DFT results

Calculations on atomic I adsorbed on Si-terminated NiSi2(111) precovered with 15.6 Ni per nm² (1.15 nm² cell) with rev-vdW-DF2 yield a shortest adsorbate-to-substrate I–Ni bond distance of 2.69 angstrom and a shortest adsorbate-to-substrate I–Si bond distance of 3.09 angstrom. With r²SCAN molecular dynamics, we obtain for a recoiling Al atom in Al1 N1 (space group P6₃mc) (wurtzite phase, primary knock-on atom with 4 N nearest neighbors, 192-atom simulation cell, T = 0 K, initial velocity along [-0.73 1 -0.27 -0.28], 43° from the vector to a nearest neighbor, aimed 1.0 Å wide of the N atom 3.5 Å ahead) a highest kinetic energy reached by any atom except the primary knock-on atom after a recoil of 11.9 eV of 1.9 eV, a highest kinetic energy reached by any atom except the primary knock-on atom after a recoil of 14.3 eV of 2.1 eV, a highest kinetic energy reached by any atom except the primary knock-on atom after a recoil of 17.2 eV of 2.6 eV, a highest kinetic energy reached by any atom except the primary knock-on atom after a recoil of 20.6 eV of 2.8 eV, a highest kinetic energy reached by any atom except the primary knock-on atom after a recoil of 24.8 eV of 2.9 eV and a highest kinetic energy reached by any atom except the primary knock-on atom after a recoil of 29.7 eV of 4.4 eV. Calculations on a surface Al atom (bonded to 5 O; 2.4 Å below the adsorbate-free surface's top heavy atom) beside intact adsorbed ZrCl4 on bare non-crystalline Al₂O₃ (adsorbate coverage of 0.90 per nm²) with PBEsol ΔSCF on r²SCAN+rVV10 geometries (remark: its lab check passed, but had no case like this; one small patch, and a learned potential made the glass; its calibration, in a metal, may not carry over; at best metastable, as a reacted form is lower) yield a binding energy E_b of the aluminum 2p3/2 level with respect to the vacuum level of the surface without adsorbates (calibrated to one measured line) of 80.03 eV. With LAK on r²SCAN geometries, we obtain for an In atom (bonded to 5 O; 2.75 Å from the defect) at two interstitial H from a split H2 (charge 0; as one H on metal and a hydroxyl; the metals nearest to either H are Zn at 1.6 Å, Zn at 2.4 Å, In at 2.5 Å, Zn at 2.6 Å and In at 2.7 Å) in amorphous indium-zinc oxide (2:1 In:Zn) (remark: such values missed their lab check, which had only other elements; a learned potential made the glass; the sign means little, as η is near 1) a ¹¹⁵In C_Q of 222 MHz. With HSE06-D3(BJ)//r²SCAN+rVV10, we obtain for the etch step (*O)3Si(OH) + H2O(g) + H2O(g) → (*O)2Si(OH)2 + *OH + H2O(g) (H2O breaking the Si-O back bond, with a second H2O as the proton's relay) on amorphous SiO₂ surface with 1.4 free OH/nm² (at the Si atom initially coordinated to four O atoms at 1.62, 1.64, 1.64 and 1.66 Å, breaking the 1.66 Å bond, 1.45 nm² supercell) (remark: one patch of a glass that a learned potential made; one site of one small amorphous model; the surface is metastable, as it has a lower form) a calculated band gap of the thin slab before the reaction step, including surface states of 6.89 eV, a vacuum-aligned HOMO level of the starting slab of -8.95 eV, a slab LUMO energy vs. vacuum before the reaction step of -2.05 eV, a calculated E_gap (thin slab, incl. surface states, TS) of 6.53 eV, a calculated gap between the highest occupied and lowest unoccupied levels of the thin slab, surface states included, after the step and loss of any gaseous product of 6.87 eV and a highest occupied energy level of the slab relative to vacuum after the reaction step and removal of any gaseous product of -8.57 eV. Calculations on interfacial Mo at coincident Cu(111)/w-AlN(0001̄) (N-terminated) (area per solute 0.72 nm², supercell with 13:9 surface cells, rotation angle 13.9°, in-plane strains in AlN of -2.2% and -2.2%) with DFT-r2SCAN (remark: this method missed its lab check; an idealized interface, with no sites tried inside the AlN; the cell's two interfaces act on each other across the thin layer; the fracture surfaces are metastable; the conductor would break within itself first; includes a transfer of charge that parted faces wouldn't have) yield a ΔW_sep per solute atom (Rice-Wang), solute on the AlN fracture surface, negative for embrittlement of -2.91 eV and a change in work of separation per unit area, solute on the AlN fracture surface of -0.65 J/m^2. Calculations on a surface Hf atom (bonded to 6 O, and to Cl of the adsorbate; 1.2 Å below the adsorbate-free surface's top heavy atom) beside intact adsorbed Cl2 on hydroxylated monoclinic HfO₂(001) surface (7.6 bridging OH/nm²) (adsorbate coverage of 0.95 per nm²) with r²SCAN+rVV10 yield a shortest Hf–O bond length of 2.01 angstrom, a longest Hf–O bond length of 2.22 angstrom and a length of the Hf-Cl bond to the adsorbed species of 2.80 angstrom. With HSE06-D3(BJ)//r²SCAN+rVV10, we obtain for the reaction O-H* + Ti(NMe2)4 → O-Ti(NMe2)3* + HNMe2 (first ligand exchange) on Si(100)-(2×1), with one OH and one H on each dimer, and every OH on the same side of the row (1.18 nm² cell) (remark: not checked against measurements) a reactant adsorption energy (negative if bound) of -0.94 eV, a reaction energy from separated reactants to separated products of -1.54 eV, an energy of the separated products relative to the separated reactants for the best site identified of -1.65 eV, a reaction energy ΔE_r before product desorption, referenced to the separated reactants of -2.03 eV and an energy cost of releasing the product molecule from the surface into the gas phase of 0.49 eV. With DFT-r2SCAN, we obtain for Al1 Ti1 (space group P4/mmm) (L1₀, equal biaxial tensile strain in (001), normal direction relaxed) (remark: run without spin, though a magnetic state lies lower at the highest stress; past the first instability in r2SCAN) a lowest Christoffel eigenvalue ρv² over all propagation directions (8% biaxial strain) of 10.3 GPa. Calculations on an Al atom (bonded to 4 O at 1.75 to 1.94 Å and 1 Al at 2.67 Å; 2.7 Å from the defect's centre; 5.3 Å into the amorphous Al2O3 from the interface) at an O vacancy (charge -2; 5.2 Å into the amorphous Al2O3 from the interface) in a stack of a-Al₂O₃/a-SiO₂ stack with HSE06 ΔSCF (remark: atoms' shifts narrowly missed their lab check; one small model of the interface; the frozen core made Al's shifts 12% off in test molecules) yield an Al 2p core-level shift (CLS) referenced to the same atom in the defect-free cell of -2.16 eV. Calculations on Ti-site vanadium in anatase TiO₂ (space group I4₁/amd) (charge 0, spin 1/2, about Cs symmetry, nucleus: Ti with 6 O at 1.90 to 1.99 Å, 3.77 Å from the atom with the most spin, mean of 2 alike) with r²SCAN on HSE06 geometries yield a site spin magnetisation (Voronoi-cell integration) of 0.010 electrons. With r²SCAN with a full core hole, we obtain for an O atom (neighbours Ga at 1.83 Å (which has 3 O), Ga at 1.88 Å (4 O), Zn at 2.01 Å (4 O); 1.74 Å from the defect) at an O vacancy (charge 0; the missing O was bonded to 1 In, 1 Ga and 1 Zn; nearest metals Zn at 2.1 Å, In at 2.3 Å, Ga at 2.5 Å, Ga at 2.6 Å and Zn at 3.2 Å) in amorphous In-Ga-Zn-O (In:Ga:Zn = 3:2:1) (spectral broadening 1 eV, measured ZnO peak used as the energy calibration standard) (remark: not checked against measurements; a learned potential made the glass) an O K-edge XANES peak height (absolute cross section, peak 1 of 4) of 0.82 Mb, an O K-edge XAS peak cross-section (peak 2 of 4) of 1.02 Mb, a σ_abs at the 3rd of 4 O K-edge peaks of 0.59 Mb and a σ_abs at the 4th of 4 O K-edge maxima of 0.51 Mb.